DFT results

We ran r2SCAN on Sr2BaO3 (#164) and found that its shear elastic modulus is 50 GPa and its Young's modulus of elasticity is 126 GPa.

We ran r²SCAN+rVV10 on Sb4Te2S (#166) and found that its bulk modulus B is 31 GPa.